Simulation summary

| Crystal | Space group | Case | Functional | Remark | Result |
|---|---|---|---|---|---|
| orthorhombic TiHfSr$_2$O$_6$ | Amm2 | +1% (001) biaxial strain | PBEsol | - | strain-induced change in total energy 2.399 meV atom⁻¹; average in-plane normal stress (+ tensile, − compressive) 3.160 GPa |
| hexagonal tungsten silicide | P6$_2$22 | +1.5% (10$\bar{1}$0) biaxial strain | PBEsol | - | strain-induced change in total energy 9.610 meV atom⁻¹; average in-plane normal stress (+ tensile, − compressive) 7.566 GPa |
| PtSnSe$_4$ | - | free-standing 2D crystal, isotropic in-plane strain of +1.2% | PBEsol | - | strain-induced change in total energy 2.881 meV atom⁻¹; average in-plane stress (tensile positive) 1.002 N/m |
| orthorhombic NbHf$_2$IrO$_8$ | Cmm2 | uniaxial [100] strain of -1.2% | PET-OMat-S (machine-learned potential) | - | strain-induced change in total energy 2.203 meV atom⁻¹; stress along the uniaxial loading direction (positive for tension) -4.796 GPa |
| tetragonal manganese selenogallate | I$\bar{4}$2m | -0.8% (001) biaxial strain | SevenNet-0 (machine-learned potential) | - | strain-induced change in total energy 0.613 meV atom⁻¹; average in-plane normal stress (+ tensile, − compressive) -0.476 GPa |
| monoclinic CoFe$_4$Mn$_3$ | C2/m | uniaxial [100] strain of -2% | MEAM (force field) | - | strain-induced change in total energy 2.412 meV atom⁻¹; stress along the uniaxial loading direction (positive for tension) -3.091 GPa |
| trigonal Zn$_2$MgO$_3$ | P3m1 | +2.25% (0001) biaxial strain | PBE | - | strain-induced change in total energy 7.442 meV atom⁻¹; average in-plane normal stress (+ tensile, − compressive) 4.218 GPa |
| MgZnO2 | Pm | -1% biaxial strain in the (001) plane | PET-OMat-S (machine-learned potential) | - | strain-induced change in total energy 2.136 meV atom⁻¹; average in-plane normal stress (+ tensile, − compressive) -3.485 GPa |
| Cd4S3Se | C2/m | -0.5% biaxial strain in the (001) plane | PET-OMAD-S (machine-learned potential) | - | strain-induced change in total energy 0.431 meV atom⁻¹; average in-plane normal stress (+ tensile, − compressive) -0.677 GPa |
| YSc4N5 | C2/m | -2% biaxial strain in the (001) plane | PET-OMat-S (machine-learned potential) | - | strain-induced change in total energy 13.17 meV atom⁻¹; average in-plane normal stress (+ tensile, − compressive) -8.928 GPa |
| monoclinic PbGe$_5$ | C2/m | uniaxial [100] strain of -1.5% | PBE | doubtful | strain-induced change in total energy 1.499 meV atom⁻¹ |
| NbTaSe$_2$S$_2$I$_4$ | - | free-standing 2D crystal, in-plane uniaxial ε = +0.75%, ⊥ shortest lattice translation | PBEsol | - | strain-induced change in total energy 0.212 meV atom⁻¹; σ$_{2D}$ (uniaxial, tensile positive) 0.305 N/m |